Computed values

We ran r2SCAN+rVV10 on the band of the Si-O stretch of OH bonded to Si (mixed with the motion of the slab's own bonds; 2 modes per cell) at the reacting site before the step O-HfI3* + H → O-HfI2* + HI (earlier: HfI4 binds at O-H and loses I as HI) on low-cristobalite SiO₂(101) (single-silanol coverage: 4.9 nm⁻²) (1.6 nm² cell) and found that its avg. bond length (stretching bonds) is 1.626 Å, its interatomic force constant along the bond axis, from the Cartesian Hessian is 26.3 eV/Å² and its proportion of the band due to the named motion is 71 %.